Computed values

Formula, Space group, System, Theory, Result
TlCuHfS3, "Pnma, no. 62", -, r²SCAN, "lattice thermal conductivity along the a axis at room temperature from the Boltzmann transport equation with r2SCAN 0.91 W m-1 K-1; lattice thermal conductivity along the b axis at room temperature (BTE, r2SCAN) 1.78 W m-1 K-1; c-axis phonon thermal conductivity κph at room temperature (Boltzmann transport equation, r²SCAN meta-GGA) 0.69 W m-1 K-1; MFP below which phonons contribute 50% of κ_lat at room temperature (r²SCAN, BTE) 18.8 nm; Tr(κL)/3 of the isotopically pure material at room temperature (BTE, r2SCAN functional) 1.13 W m-1 K-1; four-phonon scattering fraction for heat-carrying modes at room temperature from the Boltzmann transport equation with r2SCAN 16.0 %"
Mg3P16Te3, Pmn21, -, "r²SCAN+rVV10 with independent particles and HSE06's gap, at long wavelengths", independent-particle birefringence Δn in the long-wavelength limit 0.556; index of refraction n(λ → ∞) at the independent-particle level 2.90
Tl2GeCl6, Fm-3m, -, r²SCAN+rVV10, magnetic moment 0.0 μ_B/atom
MoTc2Si, P42/mmc, (110) surface, r²SCAN, γ_surf 2.4 J/m2